Simulation summary

compound; space group; functional; magnetic moment per atom [μB/atom]
SrBi4Te4; P-3m1; r²SCAN+rVV10; 0.0